Simulation summary

Task: estimate the PBEsol result for ordered InP₀.₅Sb₀.₅ (101̄0) (space group P3̄m1) (film thickness 6.9 Å) (remark: doubtful).
Answer: density of states within about 0.2 eV of the Fermi level 0.329 states/eV per atom

Task: estimate the LDA+SOC result for Ga₂Pt₃Sr (space group P6/mmm) (remark: doubtful).
Answer: density of states within about 0.4 eV of the Fermi level 0.260 states/eV per atom

Task: estimate the PET-MAD-S 1.6 (machine-learned potential) result for CoPbO6At (space group P312).
Answer: shear modulus (Hill average) 42.09 GPa, Young's modulus (Hill average) 108.6 GPa, elastic constant C11 203.1 GPa, elastic constant C12 111.0 GPa, elastic constant C13 50.88 GPa and elastic constant C33 76.61 GPa

Q: What does r²SCAN give for a tantalum-for-cadmium substitution in wurtz-stannite CdCu₂Se₄Si (1-in-4 replacement)?
A: The substitution energy is 2.88 eV.

Q: What does r²SCAN give for AsPd₂SnSr (space group Fmm2)?
A: The volume is 21.8 Å³/atom.

Task: estimate the r2SCAN+SOC result for the (11-20) surface of BaNiGa2 (space group R-3m) (4.1 Å film).
Answer: surface energy 0.87 J/m2

Q: What does r2SCAN+rVV10 give for a cadmium-for-bismuth substitution in AlBi₂O₆Sc (space group P2₁/c) (1-in-8 replacement) (remark: doubtful: it includes the strain energy of another functional's geometry)?
A: The substitution energy is 0.97 eV.

Q: What does PBEsol give for a neutral zirconium vacancy in ordered Hf₀.₅Zr₀.₅CuSn₂ (space group P4mm) (32-atom supercell, referenced to the pure elements)?
A: The formation energy is 2.49 eV.

Task: estimate the HSE06 result for Co₂Ga₂Y (100) (space group P4/nmm) (film thickness 4.0 Å).
Answer: work function 3.47 eV

Q: What does r²SCAN give for CaMg₂Y₃ (110) (space group P4/mmm) (film thickness 10.6 Å)?
A: The density of states within about 0.2 eV of the Fermi level is 1.297 states/eV per atom.

Q: What does HSE06 give for a neutral Ge vacancy (next to 5 Ge, 4 Ti and 1 V) in Ti2VGe6 (space group C222) (36-atom cell)?
A: The density of states within about 0.4 eV of the Fermi level is 0.380 states/eV per atom.

Q: What does PET-OMat-S (machine-learned potential) give for CuHf₃ (110) (space group P4/mmm) (film thickness 6.6 Å)?
A: The surface energy is 1.69 J/m2.

Q: What does PBEsol give for HgSSe₂Zn₂ (space group I4̄m2)?
A: The lowest optical phonon at the zone centre (negative if imaginary) is 29.49 cm⁻¹.

Task: estimate the PBEsol result for Ag substituting for Sc in wolframite-type ScNbO4 (space group P2/c) (1 in 4).
Answer: substitution energy 10.34 eV

Q: What does HSE06 give for AsC₂Hf₄Se (space group P6̄m2)?
A: The density of states within about 0.2 eV of the Fermi level is 0.269 states/eV per atom.

Q: What does r²SCAN give for CaCo₂Si₂ (100) (space group I4/mmm) (film thickness 9.6 Å)?
A: The density of states within about 0.2 eV of the Fermi level is 0.617 states/eV per atom.